DFT results

SnP2S6 (R3) was studied in r2SCAN+rVV10, where its distance to the next valence band equals 0.02 eV.

Within r2SCAN+rVV10, triclinic Cs$_4$Th$_2$(P$_2$S$_6$)$_3$ (P$\bar{1}$, triclinic) is found to have a distance to the next valence band of 0.03 eV.

Within r²SCAN, orthorhombic CaV$_2$O$_6$ (Pmn2$_1$, orthorhombic) is found to have a distance to the next valence band of 0.19 eV.

Within r2SCAN+rVV10, C16H18O2 (Fdd2) is found to have a distance to the next valence band of 0.00 eV.

orthorhombic BaZr$_4$N$_6$ (Cmcm, orthorhombic) was studied in r²SCAN, where its distance to the next valence band equals 0.00 eV.

Within r2SCAN+rVV10, orthorhombic Sr$_2$SiS$_4$ (Ama2, orthorhombic) is found to have a distance to the next valence band of 0.06 eV.

monoclinic CaGeO$_3$ (C2/c, monoclinic) was studied in r²SCAN, where its distance to the next valence band equals 0.19 eV.

Within r2SCAN+rVV10, C20H24N4O8 (P-1) is found to have a distance to the next valence band of 0.24 eV.

Within r²SCAN, KBa2P5O15 (Pc) is found to have a distance to the next valence band of 0.00 eV.

Within r2SCAN+rVV10, hexagonal Rb$_4$Na$_2$BiSb (P$\bar{6}$m2, hexagonal) is found to have a distance to the next valence band of 0.00 eV.

Within r²SCAN, monoclinic Li$_2$DySbS$_4$ (P2/m, monoclinic) is found to have a distance to the next valence band of 1.52 eV.

orthorhombic BaMgTe$_2$O$_7$ (Ama2, orthorhombic) was studied in r²SCAN, where its distance to the next valence band equals 0.14 eV.

Within r²SCAN, Sr3HgPtO6 (R-3c) is found to have a distance to the next valence band of 0.16 eV.

orthorhombic Y$_2$TiO$_5$ was studied in r²SCAN, where its distance to the next valence band equals 0.00 eV.

Within r2SCAN+rVV10, triclinic C$_{12}$H$_{18}$O$_2$S (P$\bar{1}$, triclinic) is found to have a distance to the next valence band of 0.03 eV.

rhombohedral Rb$_2$CdP$_2$O$_6$ (R$\bar{3}$m, rhombohedral) was studied in r²SCAN, where its distance to the next valence band equals 0.90 eV.

Within r²SCAN, cubic Cs$_2$ZnRu(CN)$_6$ (Fm$\bar{3}$m, cubic) is found to have a distance to the next valence band of 0.00 eV.

Within r2SCAN+rVV10, monoclinic YCuSnTe$_3$ (P2$_1$/m, monoclinic) is found to have a distance to the next valence band of 0.03 eV.

tetragonal Al$_2$BiP (I$\bar{4}$2d, tetragonal) was studied in r2SCAN+rVV10, where its distance to the next valence band equals 0.11 eV.

Within r²SCAN, cubic NaPF$_6$ (Fm$\bar{3}$m, cubic) is found to have a distance to the next valence band of 0.00 eV.

Within r²SCAN, LiTlBi2O6 (R3) is found to have a distance to the next valence band of 1.24 eV.

monoclinic K$_3$Ca$_2$SbO$_6$ (C2/m, monoclinic) was studied in r²SCAN, where its distance to the next valence band equals 0.04 eV.

Tl(HF)2(AsF6) (C2/m) was studied in r²SCAN, where its distance to the next valence band equals 1.10 eV.

Within r²SCAN, tetragonal Na$_2$Sm$_2$Ti$_3$O$_{10}$ (I4/mmm, tetragonal) is found to have a distance to the next valence band of 0.00 eV.

Within r2SCAN+rVV10, trigonal BaSrCaBr$_6$ (P$\bar{3}$1c, trigonal) is found to have a distance to the next valence band of 0.03 eV.

Within r2SCAN+rVV10, monoclinic C$_2$H$_3$KN$_4$O$_4$ (P2$_1$/c, monoclinic) is found to have a distance to the next valence band of 0.00 eV.

Within r2SCAN+rVV10, hexagonal ordered WSe$_{1.5}$S$_{0.5}$ (P$\bar{6}$m2, hexagonal) is found to have a distance to the next valence band of 0.00 eV.

trigonal Cs$_2$ZrF$_6$ (P$\bar{3}$m1, trigonal) was studied in r²SCAN, where its distance to the next valence band equals 0.00 eV.

Within r2SCAN+rVV10, monoclinic Tl$_2$NdTbSe$_4$ (P2/m, monoclinic) is found to have a distance to the next valence band of 0.87 eV.

Within r2SCAN+rVV10, rhombohedral YGaPo$_2$ (R$\bar{3}$m, rhombohedral) is found to have a distance to the next valence band of 1.19 eV.

trigonal SrMg$_2$FeH$_8$ (P$\bar{3}$m1, trigonal) was studied in r²SCAN, where its distance to the next valence band equals 0.05 eV.

CaSiSe3 (P21/c) was studied in r2SCAN+rVV10, where its distance to the next valence band equals 0.16 eV.